Calculated properties

infinite-layer FeCaO2 (space group P4/mmm), using the CaCuO2 cell parameters
functional: GGA-PBE
net spin moment: 0.8 μ_B/atom

hafnium molybdenum nitride HfMoN2 (space group P-3m1)
functional: LDA
formation energy: -1.3 eV per atom